rSCAN run on ordered MoSe0.5Te1.5 (space group Cm, monoclinic), freestanding sheet, 2 layers (remark: doubtful) finished: conduction band minimum below the vacuum level = 4.40 eV
DFT (PBEsol) run on Cd4ZnSeTe4 (space group I-4m2), (100) surface, 4.5 Å film finished: conduction band minimum below the vacuum level = 3.58 eV